Calculations on Si3C (space group R3m) (-3% uniaxial strain along [0001]) with DFT (PBE) yield a density of states N(E) averaged over approximately E_F ± 0.2 eV of 0.162 states/eV per atom, an average Fermi velocity of 5.615 10⁵ m/s and a uniaxial stress (+ tensile, − compressive) of -8.033 GPa.
With DFT (PBE), we obtain for NbWS3Te (space group P3m1) (-1.5% biaxial strain parallel to (0001)) a density of states N(E) averaged over approximately E_F ± 0.2 eV of 0.482 states/eV per atom.
With DFT (LDA), we obtain for CdMnO2 (space group R-3m) (remark: doubtful) a density of states N(E) averaged over approximately E_F ± 0.2 eV of 0.180 states/eV per atom and a spin polarization near E_F of 83.15 %.
Calculations on RuCu2Al (space group Fm-3m) with DFT (r2SCAN) yield a density of states N(E) averaged over approximately E_F ± 0.2 eV of 0.576 states/eV per atom and an average Fermi velocity of 3.960 10⁵ m/s.
With DFT (PBE), we obtain for TaW (space group R-3m) a density of states N(E) averaged over approximately E_F ± 0.2 eV of 0.940 states/eV per atom, an average Fermi velocity of 5.602 10⁵ m/s and a relative energy vs. the Cmmm polymorph of 387.1 meV per atom.
Calculations on TiMo3N2 (space group Imm2) (+0.75% [010]/[100] shear strain) with DFT (PBEsol) yield a density of states N(E) averaged over approximately E_F ± 0.2 eV of 0.383 states/eV per atom, an energy difference ΔE with respect to the unstrained lattice of 0.342 meV per atom and a shear stress of 1.260 GPa.
Calculations on ScTa (space group P4/mmm) with DFT (r2SCAN) yield a density of states N(E) averaged over approximately E_F ± 0.2 eV of 1.001 states/eV per atom and an average Fermi velocity of 3.671 10⁵ m/s.
With DFT (PBEsol), we obtain for marcasite-type CuSe2 (+1.6% biaxial strain parallel to (001)) a density of states N(E) averaged over approximately E_F ± 0.2 eV of 0.480 states/eV per atom, an energy difference ΔE with respect to the unstrained lattice of 3.642 meV per atom and an avg. in-plane stress (+ = tension) of 1.991 GPa.
Calculations on an isolated sheet of Ta3S5Te (+2% equibiaxial in-plane strain) with DFT (PBE) (remark: doubtful) yield a density of states N(E) averaged over approximately E_F ± 0.2 eV of 0.340 states/eV per atom.
With WC, we obtain for TiNbN2 (space group Pmm2) a density of states N(E) averaged over approximately E_F ± 0.2 eV of 0.616 states/eV per atom and an average Fermi velocity of 2.801 10⁵ m/s.
Calculations on TiWO4 (space group Cmmm) (-1.2% biaxial strain parallel to (001)) with DFT (r2SCAN) yield a density of states N(E) averaged over approximately E_F ± 0.2 eV of 0.613 states/eV per atom.
With WC, we obtain for TiCrC (space group R3m) a density of states N(E) averaged over approximately E_F ± 0.2 eV of 0.828 states/eV per atom and an average Fermi velocity of 2.384 10⁵ m/s.
With DFT (LDA), we obtain for RhPt (space group R-3m) (-1.6% biaxial strain parallel to (0001)) a density of states N(E) averaged over approximately E_F ± 0.2 eV of 1.649 states/eV per atom and an average Fermi velocity of 4.408 10⁵ m/s.
With DFT (PBE), we obtain for a sheet of ReSSe (on the lattice of WSSe) a density of states N(E) averaged over approximately E_F ± 0.2 eV of 1.092 states/eV per atom, a spin polarization near E_F of 19.04 % and a largest single-site spin moment (m_max) of 0.359 μ_B.
With LDA (VWN), we obtain for Fe2CoCu (space group P2/m) (+3.6% biaxial strain parallel to (001)) a density of states N(E) averaged over approximately E_F ± 0.2 eV of 1.034 states/eV per atom, an average Fermi velocity of 2.566 10⁵ m/s, a spin polarization near E_F of -61.65 % and a largest single-site spin moment (m_max) of 2.579 μ_B.
Calculations on VW2GeSi5 (space group I4mm) with DFT (PBE) yield a density of states N(E) averaged over approximately E_F ± 0.2 eV of 0.282 states/eV per atom.
With BLYP, we obtain for a sheet of SrHfTe6 (+4% biaxial strain in its plane) a density of states N(E) averaged over approximately E_F ± 0.2 eV of 0.652 states/eV per atom, an energy difference ΔE with respect to the unstrained lattice of 29.23 meV per atom and an average in-plane stress (tensile positive) of 3.788 N/m.
With DFT (PBE), we obtain for Ti3Nb3SnSb (space group R3) (same cell size and shape as Zr3Nb3SnSb) a density of states N(E) averaged over approximately E_F ± 0.2 eV of 1.573 states/eV per atom.
With DFT (r2SCAN), we obtain for TaMnB2 (space group Amm2) (+1.5% biaxial strain parallel to (010), zero out-of-plane strain) a density of states N(E) averaged over approximately E_F ± 0.2 eV of 0.261 states/eV per atom, an average Fermi velocity of 4.107 10⁵ m/s, a spin polarization near E_F of 13.53 % and a largest single-site spin moment (m_max) of 2.484 μ_B.
With DFT (PBEsol), we obtain for half-Heusler LiAlGe a density of states N(E) averaged over approximately E_F ± 0.2 eV of 0.032 states/eV per atom, a G_Hill of 51.03 GPa, a modulus of elasticity (Hill average) of 119.3 GPa, a stiffness matrix element C11 of 119.9 GPa, a stiffness matrix element C12 of 30.27 GPa and a stiffness matrix element C44 of 55.65 GPa.
Calculations on ZnOsAs2 (space group R3m) with DFT (PBE) yield a density of states N(E) averaged over approximately E_F ± 0.2 eV of 0.778 states/eV per atom and an average Fermi velocity of 3.477 10⁵ m/s.
Calculations on FeCoB2 (space group Pmn21) with DFT (PBEsol) yield a density of states N(E) averaged over approximately E_F ± 0.2 eV of 0.631 states/eV per atom, a spin polarization near E_F of -68.69 % and a largest single-site spin moment (m_max) of 1.109 μ_B.
With DFT (PBEsol), we obtain for Ba6ZrSnO2 (space group P4/mmm) (+1% [001] uniaxial strain) a density of states N(E) averaged over approximately E_F ± 0.2 eV of 1.180 states/eV per atom.
Calculations on BaPd2Bi2 (space group P4/mmm) with DFT (r2SCAN) yield a density of states N(E) averaged over approximately E_F ± 0.2 eV of 0.440 states/eV per atom.
Calculations on bcc Na with DFT (r2SCAN) yield a density of states N(E) averaged over approximately E_F ± 0.2 eV of 0.443 states/eV per atom, an average Fermi velocity of 11.20 10⁵ m/s, a G_Hill of 2.86 GPa, a modulus of elasticity (Hill average) of 7.64 GPa, a stiffness matrix element C11 of 8.76 GPa and a stiffness matrix element C12 of 7.18 GPa. Experiment gives it a shear modulus of 2.53 GPa (bcc, 298 K), a Young's modulus of 6.8 GPa (bcc), a C11 of 7.3 GPa (300 K) and a C12 of 6.2 GPa (bcc, 298 K).
With DFT (PBE), we obtain for ψ-Au3In2 (-1% [11-20] uniaxial strain) a density of states N(E) averaged over approximately E_F ± 0.2 eV of 0.297 states/eV per atom, an energy difference ΔE with respect to the unstrained lattice of 0.058 meV per atom and a uniaxial stress (+ tensile, − compressive) of 0.055 GPa.
Calculations on FeB-type TiSi (space group Pnma) with DFT (r2SCAN) yield a density of states N(E) averaged over approximately E_F ± 0.2 eV of 0.281 states/eV per atom.
With rVV10, we obtain for Hg2SSe (space group Amm2) a density of states N(E) averaged over approximately E_F ± 0.2 eV of 0.412 states/eV per atom and an average Fermi velocity of 5.329 10⁵ m/s.
Calculations on TaRuRhAl (space group P4mm) with DFT (r2SCAN) yield a density of states N(E) averaged over approximately E_F ± 0.2 eV of 0.545 states/eV per atom and an average Fermi velocity of 4.431 10⁵ m/s.
Calculations on Ti3Nb2N5 (space group R-3m) (+1.6% biaxial strain parallel to (10-10)) with DFT (PBE) yield a density of states N(E) averaged over approximately E_F ± 0.2 eV of 0.421 states/eV per atom.
With PBE+D3(BJ), we obtain for CuS (space group P4_2/mmc) (external pressure of 5 GPa) a density of states N(E) averaged over approximately E_F ± 0.2 eV of 0.381 states/eV per atom and an average Fermi velocity of 6.335 10⁵ m/s.
Calculations on Ti5WC3 (space group Cm) (+3.38% shear strain between [010] and [100]) with PW91 yield a density of states N(E) averaged over approximately E_F ± 0.2 eV of 0.637 states/eV per atom.